GGA-PBEsol gives hexagonal WO3 (P6/mmm) a calculated minimum direct band gap of 1.340 eV. Experiment gives WO3 (P21/c) a smallest direct gap of 3.5 eV (direct optical gap, photoelectrochemical).
GW (G₀W₀@PBE) predicts that tetragonal ordered Sn0.25Si0.75 (P-4m2) has a calculated minimum direct band gap of 0.911 eV.
HSE06@PBE gives Cs3Sb2I9 (P-3m1) a calculated minimum direct band gap of 2.042 eV.
r²SCAN+D3(BJ) gives RbCl (Fm-3m) (on the lattice of KCl) a calculated minimum direct band gap of 6.234 eV. In the lab, unstrained RbCl (rock salt, Fm-3m) shows a band gap of 8.5 eV (mostly low-temperature values).
WC predicts that GaAlB2N4 (Cm) (+3% uniaxial strain along [001]) has a calculated minimum direct band gap of 3.675 eV.
GGA-PBE gives monoclinic Mg3Zn3SSe5 (Cm) (ε_biax = +2.25% in the (001) plane, all other strains zero) a calculated minimum direct band gap of 1.398 eV.
HSE predicts that orthorhombic ordered Hf0.25Zr0.5Ti0.25O2 (C222) has a calculated minimum direct band gap of 4.527 eV.
HSE06@PBE predicts that orthorhombic ordered In0.8Ga0.2P (Imm2) (-3.6% strain along [001], no Poisson relaxation) has a calculated minimum direct band gap of 1.560 eV. When unstrained In0.8Ga0.2P (alloy, F-43m) is measured, the band gap is 1.54 eV (single crystal, 300 K, direct, absorption).
HSE gives a sheet of AuCl (on the lattice of AuBr) a calculated minimum direct band gap of 3.459 eV.
HSE predicts that rhombohedral LaYAl2O6 (R32) (+2.4% axial strain in the [0001] direction) has a calculated minimum direct band gap of 6.332 eV.
GW (G₀W₀@PBE) gives HfMoO5 (Pm) a calculated minimum direct band gap of 2.302 eV.
HSE predicts that tetragonal ordered PbS0.25Se0.75 (P4/mmm) has a calculated minimum direct band gap of 0.513 eV.
GW (G₀W₀@PBE) predicts that tetragonal ordered Zr0.5Hf0.5O2 (P-4m2) (+2% biaxial strain parallel to (001)) has a calculated minimum direct band gap of 5.518 eV.
B3LYP predicts that InGa3PAs3 (Pmm2) has a calculated minimum direct band gap of 1.235 eV.
r²SCAN predicts that rhombohedral ScAl3O6 (R-3) has a calculated minimum direct band gap of 5.812 eV.
PBE0@PBE gives trigonal GeBi3SbTe7 (P3m1) (+2.4% axial strain in the [11-20] direction) (remark: doubtful: the step to a band edge, which was taken from another method's bands, may not hold here) a calculated minimum direct band gap of 0.897 eV.